{"compound": "CaAu2In", "space_group": "P63/mmc", "method": "GGA-PBEsol", "formation energy [eV per atom]": -0.62}
{"compound": "Ti2BrCl3I2", "space_group": "Pm", "method": "DFT-LDA", "remark": "doubtful: it includes the strain energy of another functional's geometry", "formation energy [eV per atom]": -1.83}
{"compound": "FeRu2B3", "space_group": "R32", "method": "rVV10", "formation energy [eV per atom]": -0.17}
{"compound": "ordered Mg0.5Cd0.25Zn0.25Se", "space_group": "Cm", "method": "DFT-LDA", "remark": "doubtful: it includes the strain energy of another functional's geometry", "formation energy [eV per atom]": -0.90}
{"compound": "ScTi2Fe3", "space_group": "P4/mmm", "method": "GGA-PBEsol", "formation energy [eV per atom]": -0.35}
{"compound": "Mg8Pt4Pd2ZnIn", "space_group": "P2/m", "method": "PET-MAD-S 1.6 (machine-learned potential)", "formation energy [eV per atom]": -0.69}
{"compound": "Mg4Zn3NiO8", "space_group": "P3m1", "method": "r²SCAN", "remark": "doubtful: the run may have ended in a false, metastable or unconverged electronic or spin state", "formation energy [eV per atom]": -2.12}
{"compound": "V6CrRu5", "space_group": "Immm", "method": "PET-OMat-S (machine-learned potential)", "formation energy [eV per atom]": -0.25}
{"compound": "Hf6C3O2", "space_group": "C2/m", "method": "SCAN+rVV10", "remark": "doubtful: it includes the strain energy of another functional's geometry", "formation energy [eV per atom]": -1.71}
{"compound": "W3Mo4", "space_group": "C2/m", "method": "MACE-MPA-0 (machine-learned potential)", "formation energy [eV per atom]": 0.00}
{"compound": "Zr4SiC2P", "space_group": "P-6m2", "method": "r²SCAN", "formation energy [eV per atom]": -1.07}
{"compound": "GaAlS2Se", "space_group": "Cm", "method": "r2SCAN+rVV10", "formation energy [eV per atom]": -1.01}
{"compound": "ordered Mo0.5W0.5Rh2", "space_group": "P-1", "method": "WC", "remark": "doubtful: it includes the strain energy of another functional's geometry", "formation energy [eV per atom]": -0.26}
{"compound": "Co4Fe3Ni", "space_group": "P-6m2", "method": "SevenNet-l3i5 (machine-learned potential)", "formation energy [eV per atom]": -0.07}
{"compound": "ordered CoSi0.25Ge0.75", "space_group": "Cm", "method": "DFT-LDA", "remark": "doubtful: it includes the strain energy of another functional's geometry", "formation energy [eV per atom]": -0.38}
{"compound": "BaAu2GeTe4", "space_group": "I222", "method": "DFT-LDA", "remark": "doubtful: it includes the strain energy of another functional's geometry", "formation energy [eV per atom]": -0.42}